Calculated properties

| crystal | symmetry | case | theory | result | observed |
|---|---|---|---|---|---|
| CoCu$_{3}$ | I4/mmm | - | MACE-MPA-0 (machine-learned potential) | shear modulus (Hill average) 58.27 GPa; Young's modulus (Hill average) 153.7 GPa; elastic constant C11 175.8 GPa; elastic constant C12 125.2 GPa; elastic constant C13 121.0 GPa; elastic constant C33 185.6 GPa | - |
| beta-HgS | - | - | vdW-DF-cx | shear modulus (Hill average) 9.28 GPa; Young's modulus (Hill average) 26.49 GPa; energy relative to the P3221 structure 52.17 meV/atom; transverse speed of sound in a polycrystal 1.119 km/s; elastic Debye temperature 127.7 K | HgS (cinnabar, P3121): transverse speed of sound = 1.27 km/s; HgS (phase not stated): Debye temperature = 152 K (calorimetric, extrapolated to 0 K) |
| KIrSe$_{2}$ | P$\bar{3}$m1 | on the lattice of KIrS2 | GAM | shear modulus (Hill average) 42.01 GPa; Young's modulus (Hill average) 111.1 GPa; elastic constant C11 170.5 GPa; elastic constant C12 91.65 GPa; elastic constant C13 72.63 GPa | - |
| Ta$_{5}$VCoSb | Pmm2 | - | SevenNet-l3i5 (machine-learned potential) | shear modulus (Hill average) 62.92 GPa; Young's modulus (Hill average) 170.2 GPa; Poisson's ratio (Hill average) 0.352; longitudinal speed of sound in a polycrystal 4.476 km/s; transverse speed of sound in a polycrystal 2.137 km/s; elastic Debye temperature 277.6 K | - |
| Ba2Cu2NiO2Se2 | I4/mmm | - | SevenNet-l3i5 (machine-learned potential) | shear modulus (Hill average) 29.87 GPa; Young's modulus (Hill average) 77.73 GPa; elastic constant C11 120.9 GPa; elastic constant C12 35.38 GPa; elastic constant C13 49.88 GPa; elastic constant C33 80.42 GPa | - |
| Ba$_{2}$Ag$_{2}$HfS$_{5}$ | C2/m | - | r2SCAN | shear modulus (Hill average) 28.11 GPa; Young's modulus (Hill average) 73.18 GPa; Poisson's ratio (Hill average) 0.302; longitudinal speed of sound in a polycrystal 4.149 km/s; transverse speed of sound in a polycrystal 2.212 km/s | - |
| V$_{3}$CrAl$_{2}$C$_{2}$ | P3m1 | - | PET-OMat-S (machine-learned potential) | shear modulus (Hill average) 125.4 GPa; Young's modulus (Hill average) 299.7 GPa; elastic constant C11 326.9 GPa; elastic constant C12 74.92 GPa; elastic constant C13 90.79 GPa; elastic constant C33 305.6 GPa | - |
| AgGaTe$_{2}$ | P$\bar{4}$m2 | - | PET-OMat-S (machine-learned potential) | shear modulus (Hill average) 15.86 GPa; Young's modulus (Hill average) 42.00 GPa; elastic constant C11 63.26 GPa; elastic constant C12 20.89 GPa; elastic constant C13 33.69 GPa; elastic constant C33 55.84 GPa | - |
| ZnHg$_{5}$S$_{2}$Te$_{4}$ | P3m1 | - | PBEsol | shear modulus (Hill average) 15.13 GPa; Young's modulus (Hill average) 40.96 GPa; elastic constant C11 70.96 GPa; elastic constant C12 35.37 GPa; elastic constant C13 32.04 GPa; elastic constant C33 79.81 GPa | - |
| Cd6ZnTe7 | R3m | - | Stillinger-Weber (force field) | shear modulus (Hill average) 19.92 GPa; Young's modulus (Hill average) 51.98 GPa; elastic constant C11 75.00 GPa; elastic constant C12 31.79 GPa; elastic constant C13 28.17 GPa; elastic constant C33 73.70 GPa | - |
| K$_{3}$Rb$_{3}$H$_{4}$F$_{2}$ | C2 | - | SevenNet-0 (machine-learned potential) | shear modulus (Hill average) 8.00 GPa; Young's modulus (Hill average) 20.68 GPa; Poisson's ratio (Hill average) 0.292; longitudinal speed of sound in a polycrystal 3.351 km/s; transverse speed of sound in a polycrystal 1.815 km/s; elastic Debye temperature 210.0 K | - |
| Nb$_{5}$VCoAg | Pmm2 | - | PET-OMat-S (machine-learned potential) | shear modulus (Hill average) 57.68 GPa; Young's modulus (Hill average) 155.3 GPa; Poisson's ratio (Hill average) 0.346; longitudinal speed of sound in a polycrystal 5.383 km/s; transverse speed of sound in a polycrystal 2.609 km/s; elastic Debye temperature 341.4 K | - |